Crystal & Symmetry & Functional & Remark & Result & observed \\
\hline
crednerite CuMnO$_2$ & - & r²SCAN+U & - & calculated minimum direct energy gap 1.12 eV & - \\
stibnite Sb$_2$S$_3$ & - & PBEsol, Reuss's bound, as under hydrostatic pressure & - & bulk modulus K 26 GPa & bulk modulus = 26.9 GPa \\
K4Ge(P2S6)2 & C2/c & HSE & - & calculated band-gap energy 3.37 eV & K4Ge(P2S6)2 (monoclinic): band gap = 3.0 eV (single crystal) \\
tetragonal CoTa$_2$O$_6$ & P4$_2$/mnm, #136 & r²SCAN+D4 & - & spin magnetic moment of Co 2.57 μB & - \\
K2Hg(CN)4 & Fd-3m & RPBE & - & lattice constant a 13.333 Å & a = 12.786 Å (cubic) \\
hexagonal Ta$_4$AlC$_3$ & P6$_3$/mmc, #194 & vdW-DF-cx & - & lattice constant a 3.116 Å; lattice constant c 24.136 Å & a = 3.08, c = 23.7 Å (MAX phase) \\
OsAl2 & I4/mmm & r²SCAN & - & formation enthalpy -0.63 eV atom⁻¹ & - \\
beta-FeSi$_2$ & - & revTPSS & - & formation enthalpy -0.53 eV atom⁻¹ & formation enthalpy = -18.6 kcal/mol (298 K) \\
cubic NaI & Fm$\bar{3}$m, #225 & PBE+D3 & of the electrons alone, at long wavelengths & refractive index n 1.86; birefringence 0.000 & refractive index = 1.7745 (at 589 nm, 298 K) \\
monoclinic BaTi$_5$O$_{11}$ & P2$_1$/c, #14 & GGA-PBE & - & formation enthalpy -3.08 eV atom⁻¹ & - \\
monoclinic KEuPSe$_4$ & P2$_1$/m, #11 & GGA-PBE & - & formation enthalpy -0.99 eV atom⁻¹ & - \\
zircon-type YAsO4 & I41/amd & HSE06+D3 & - & formation enthalpy -2.57 eV atom⁻¹ & - \\